Calculated properties

PW91 predicts that PtNi3 [Cmmm] has a N(E) within ~0.2 eV of EF of 1.600 states/eV per atom, a spin polarization near EF of -73.30 % and a max. atomic spin moment ms of 0.771 μB.

LDA predicts that Li2CuBi [Fm-3m] (8 GPa) has a N(E) within ~0.2 eV of EF of 0.295 states/eV per atom and an average electron speed at the Fermi level of 7.926 10⁵ m/s.

LDA gives Hf2S (dihafnium sulfide) [P63/mmc] (under biaxial strain of +1.5% in the (11-20) plane) a N(E) within ~0.2 eV of EF of 0.435 states/eV per atom, a ΔE vs. the undeformed cell of 7.115 meV atom⁻¹ and a mean in-plane stress σ∥ (positive = tensile) of 4.210 GPa.

LDA gives LiInO2 [P4/mmm] (at 10 GPa) a N(E) within ~0.2 eV of EF of 0.069 states/eV per atom.